DFT results

1. monoclinic Cu2HgS2SiTe2 in C2: HSE06 with spin-orbit coupling difference between the direct and fundamental band gaps (HSE06+SOC) 0.00 eV, E_g(HSE06) − E_g(HSE06+SOC) 0.06 eV
2. tetragonal CdHg2MgSe4 in I-42m: HSE06 with spin-orbit coupling difference between the direct and fundamental band gaps (HSE06+SOC) 0.00 eV, E_g(HSE06) − E_g(HSE06+SOC) 0.12 eV
3. monoclinic BCsSe3 in P2_1/c: HSE06 with spin-orbit coupling difference between the direct and fundamental band gaps (HSE06+SOC) 0.12 eV, E_g(HSE06) − E_g(HSE06+SOC) 0.01 eV
4. orthorhombic Ba2BiInS5 in Cmc2_1: HSE06 with spin-orbit coupling difference between the direct and fundamental band gaps (HSE06+SOC) 0.44 eV, E_g(HSE06) − E_g(HSE06+SOC) 0.22 eV
5. B1 lead sulphide: HSE06 with spin-orbit coupling difference between the direct and fundamental band gaps (HSE06+SOC) 0.00 eV
6. orthorhombic In2P4Sr3 in Pnnm: HSE06 with spin-orbit coupling difference between the direct and fundamental band gaps (HSE06+SOC) 0.00 eV, E_g(HSE06) − E_g(HSE06+SOC) 0.01 eV
7. TeSe in P1: HSE06 with spin-orbit coupling difference between the direct and fundamental band gaps (HSE06+SOC) 0.05 eV, E_g(HSE06) − E_g(HSE06+SOC) 0.16 eV
8. orthorhombic AsPSnZn in I2_12_12_1: HSE06 with spin-orbit coupling difference between the direct and fundamental band gaps (HSE06+SOC) 0.00 eV, E_g(HSE06) − E_g(HSE06+SOC) 0.07 eV
9. tetragonal As4HgMgSi2 in I-4: HSE06 with spin-orbit coupling difference between the direct and fundamental band gaps (HSE06+SOC) 0.00 eV, E_g(HSE06) − E_g(HSE06+SOC) 0.07 eV
10. monoclinic AgS3SrY in C2/m: HSE06 with spin-orbit coupling difference between the direct and fundamental band gaps (HSE06+SOC) 0.04 eV, E_g(HSE06) − E_g(HSE06+SOC) 0.01 eV
11. rhombohedral CdGa4SSb4 in R3m: HSE06 with spin-orbit coupling difference between the direct and fundamental band gaps (HSE06+SOC) 0.00 eV, E_g(HSE06) − E_g(HSE06+SOC) 0.24 eV
12. Cu2SiTe3 in Cc: HSE06 with spin-orbit coupling difference between the direct and fundamental band gaps (HSE06+SOC) 0.13 eV, E_g(HSE06) − E_g(HSE06+SOC) 0.20 eV
13. K2PtAs2 in Cmcm: HSE06 with spin-orbit coupling difference between the direct and fundamental band gaps (HSE06+SOC) 0.01 eV, E_g(HSE06) − E_g(HSE06+SOC) 0.01 eV
14. monoclinic S3TiTl2 in C2/c: HSE06 with spin-orbit coupling difference between the direct and fundamental band gaps (HSE06+SOC) 0.45 eV, E_g(HSE06) − E_g(HSE06+SOC) 0.14 eV